First-principles data

Be2CON2 (No. 31); r2SCAN+rVV10; crystallographic density Dx 2.85 g/cm3; decomposition energy (negative if stable) 17 meV per atom; E_coh 6.08 eV atom⁻¹
magnesium metasilicate post-perovskite; DFT (r2SCAN); crystallographic density Dx 4.10 g/cm3; decomposition energy (negative if stable) 246 meV per atom; E_coh 5.80 eV atom⁻¹; vs experimental value: MgSiO3 (phase not stated): density = 3.192 g/cm³ (298 K)
KAgMnTe2 (P4/nmm); r2SCAN+rVV10; crystallographic density Dx 5.14 g/cm3; decomposition energy (negative if stable) 80 meV per atom; E_coh 3.14 eV atom⁻¹; electronic DOS g(EF) 0.42 per eV per atom
Ti3AlO6 (No. 13); DFT (r2SCAN); crystallographic density Dx 4.48 g/cm3; E_coh 6.63 eV atom⁻¹; electronic DOS g(EF) 0.149 per eV per atom
ferric fluoride (No. 191); DFT (r2SCAN); crystallographic density Dx 3.03 g/cm3; decomposition energy (negative if stable) 20 meV per atom; E_coh 4.43 eV atom⁻¹; vs experimental value: FeF3 (R-3c): cohesive energy = 4.25 eV per atom (heats of formation); FeF3 (hexagonal): density = 3.52 g/cm³
Rh6MgCu7O14 (No. 2); DFT (r2SCAN); crystallographic density Dx 6.70 g/cm3; decomposition energy (negative if stable) -5 meV per atom; E_coh 4.58 eV atom⁻¹; electronic DOS g(EF) 0.38 per eV per atom
Ni4V4SbTe7 (Pm); r2SCAN+rVV10; crystallographic density Dx 6.97 g/cm3; decomposition energy (negative if stable) 63 meV per atom; E_coh 4.10 eV atom⁻¹; electronic DOS g(EF) 0.66 per eV per atom
cubic monostrontium ruthenate; DFT (r2SCAN); crystallographic density Dx 6.44 g/cm3; decomposition energy (negative if stable) 26 meV per atom; E_coh 5.35 eV atom⁻¹; electronic DOS g(EF) 0.23 per eV per atom; vs experimental value: SrRuO3 (orthorhombic, Pnma): density = 6.484 g/cm³